Within GGA-PBEsol, interstitial O at the (211) twin boundary in θ-CuAl2 (0.74 nm² per solute atom) (remark: not checked against measurements) is found to have an E_seg at the most stable site, relative to a bulk CuAl2 interstitial site (negative = bound) of -0.41 eV.